Within r2SCAN+rVV10, AgGaSnSe4 (#82) is found to have a volume per atom of 26.5 Å^3/atom.

divanadium trioxide (V2O3) (#14) was studied in r2SCAN+U, where its largest spin magnetic moment in an atom-centered sphere equals 1.54 μB and its relative energy of the lowest-lying non-altermagnetic spin structure (lowest altermagnet taken as zero) equals -12 meV per magnetic atom. When V2O3 (monoclinic, C2/c) is measured, the ordered moment is 1.2 μB (for V, antiferromagnetic phase).

Within r2SCAN + SOC, LaCo2Ni (R3m) is found to have a μ_orb of Ni (spins ∥ c) of 0.039 μB and a m_orb(Ni) for M ∥ a of 0.041 μB.

Within r2SCAN+U, FeScIrO6 (P-31c) is found to have a Fe atomic magnetic moment μ(Fe) of 3.97 μB, an Ir atomic magnetic moment μ(Ir) of -1.01 μB and an O atomic magnetic moment μ(O) of -0.13 μB.

CaBi2Se4 (#166) was studied in HSE06, where its calculated band gap equals 1.31 eV.

Within r²SCAN, Ca2Pd4CuSb3 (#115) is found to have an average Bader volume per Ca atom of 14.8 Å3, an average Bader volume per Pd atom of 22.3 Å3, an average Bader volume per Cu atom of 16.0 Å3 and an average Bader volume per Sb atom of 25.5 Å3.

Within r2SCAN+rVV10, RbAgB2Br8 (R-3) is found to have a minimum B–Br interatomic distance of 2.01 Å, a minimum Ag–Br interatomic distance of 2.87 Å and a minimum Rb–Br interatomic distance of 3.63 Å.

BaAuAmSe3 (#63) was studied in HSE06, where its calculated band gap equals 0.53 eV.